DFT results

- HF-mediated Si–O bond scission in the SiO$_2$ model cluster SiF$_3$-OSiH$_3$ in water, 4 added explicit waters, c(etchant) = 1 mol/L, along the associative path: ωB97M-V/C-PCM//B3LYP-D4 (remark: this method missed its lab check; in ωB97M-V/SMD it lies below a neighboring minimum, so is no barrier from that side) Gibbs energy of the third transition state relative to the separated reactants (H transfer, 25 °C) 15.5 kJ/mol